W4Se5O3 [Cm] was studied in rev-vdW-DF2, where its formation energy equals -1.03 eV per atom.
Within GAM, ordered Mg0.25Cd0.5Zn0.25Te [R3m] (R3m-ordered, unlike-pair fraction 10%) (remark: doubtful: it includes the strain energy of another functional's geometry) is found to have a formation energy of -0.35 eV per atom.
BeCd3S2Te2 [R3m] was studied in HSE06 hybrid DFT, where its formation energy equals -0.62 eV per atom.
C26H16S2 [P2/c] was studied in r2SCAN+D3(BJ), where its formation energy equals -0.02 eV per atom.